Calculated properties

[HSE06] B5PAsSb3 (R3m, #160): theoretical band gap = 1.12 eV
[PBEsol] CaLaIr (P3m1, #156) (remark: without LO-TO splitting): highest zone-center phonon = 184 cm-1
[r2SCAN+D3(BJ)] AgF2H (P63/mmc, #194): static dielectric constant = 9.5
[HISS] ordered In0.75Al0.25As (Amm2, #38): volume = 26.5 Å³/atom
[MS-B86bl] Nb3TiRh2 (P4mm, #99), on the lattice of Hf3TiRh2: density of states within about 0.2 eV of the Fermi level = 1.161 states/eV per atom
[HISS] Ag2CdGeSe2Te2 (Fmm2, #42), on the lattice of Ag2CdSiSe2Te2: theoretical band gap = 0.78 eV
[r2SCAN] MgSn4Se5 (R-3m), +1% biaxial strain in the (0001) plane, other dimensions held: density of states within about 0.2 eV of the Fermi level = 0.016 states/eV per atom, energy relative to the unstrained cell = 1.950 meV/atom, mean in-plane stress, positive in tension = 1.184 GPa
[OFR2] LiZrNO (Pmmn, #59): electron effective mass = 0.70 m_e
[PBEsol] ordered Cd0.5Hg0.5Te (P-4m2, #115), 3 + 3 superlattice: volume = 34.4 Å³/atom
[r2SCAN+rVV10] Sr2CdI6 (C2/m, #12): theoretical smallest direct gap = 2.756 eV
[r2SCAN] ordered KNa0.5Li0.5S (P-4m2, #115): volume = 23.8 Å³/atom
[HSE06] SrCuSn3 (I4mm, #107): volume = 26.2 Å³/atom
[optB86b-vdW] Pd5InSb (P4/mmm, #123): volume = 17.3 Å³/atom
[HSE06] BaCuGaSn2 (I4mm): formation energy = -0.45 eV/atom
[HSE06] Fr2Ga2Sb2O (C2/m, #12): formation energy = -0.74 eV/atom
[TPSS] TaPt2 (Immm), +2.4% shear strain between [100] and [010]: density of states within about 0.2 eV of the Fermi level = 0.522 states/eV per atom, mean Fermi velocity = 6.069 10⁵ m/s
[r2SCAN] B3 ZnO, -2.4% uniaxial strain along [110]: lowest optical phonon at the zone centre (negative if imaginary) = 386.4 cm⁻¹
[PET-OMat-S (machine-learned potential)] B2CSe (I-42d, #122), on the lattice of B2CS (remark: without LO-TO splitting): highest zone-center phonon = 1090 cm-1
[HSE12+SOC] LaAuZnGa2 (I-4m2), on the lattice of LaCuZnGa2: density of states within about 0.2 eV of the Fermi level = 0.268 states/eV per atom
[HISS] Mg3ZnSe4 (I-42m): theoretical band gap = 3.77 eV
[EAM (force field)] Pt3Pd2Cu (P-3m1, #164): lowest optical phonon at the zone centre (negative if imaginary) = 39.97 cm⁻¹
[rMGGAC] GaAl2Te3 (C2/m, #12): hole mass (harmonic mean over directions) = 0.546 m_e
[r2SCAN+D3(BJ)-ATM] LaNaOSe (P4/nmm, #129): volume = 21.0 Å³/atom
[PBEsol] TaZr3C2N2 (P-6m2, #187), on the lattice of TaNb3C2N2: resistivity from phonons at 300 K (in the basal plane) = 26.58 μΩ cm, resistivity from phonons at 300 K (along c) = 18.88 μΩ cm, electron-phonon coupling constant λ = 0.587, electrons' mean free path at 300 K = 6.627 nm
[r2SCAN+rVV10] Cd3Zn4Se7 (R3m): electron effective mass = 0.11 m_e
[AM05] Mn3Fe5 (R32, #155): density of states within about 0.2 eV of the Fermi level = 1.827 states/eV per atom, spin polarisation near the Fermi level = 13.25 %, largest spin moment on one atom = 2.566 μB
[B3PW91] ordered Sn0.125Si0.875 (Amm2, #38), +2.25% uniaxial strain along [001], other dimensions held: theoretical smallest direct gap = 1.495 eV
[HSE06] BeZnTe2 (Pmc21, #26): formation energy = -0.53 eV/atom
[GW (G0W0 from HSE06)] KHBrI (Pm, #6): theoretical band gap = 6.42 eV
[rSCAN] RbMgAuS2 (Cmme, #67) (remark: doubtful: it includes the strain energy of another functional's geometry): formation energy = -1.18 eV/atom
[rSCAN] BaAgP (P-6m2, #187), -3% uniaxial strain along [0001]: theoretical smallest direct gap = 0.921 eV
[r2SCAN] PtNiGeSi (Pmc21, #26): electron-phonon coupling constant λ = 0.265, electrons' mean free path at 300 K = 10.58 nm